| Crystal | System | Functional | Remark | Reactive adsorption energy from the gas (negative if exothermic) [eV] |
|---|---|---|---|---|
| GaMe3 adsorbed on bare NiSi(010), in the setting Pnma, whose b is the shortest axis | coverage 0.89 per nm², reacted: split into GaCH3 (on Ni and Si) and 2 × CH3 (on Si), 2 Ga-C bonds opened | vdW-DF2 | not checked against measurements; the thin slab distorts; the surface is metastable, as it has a lower form; other products may be lower | -2.16 |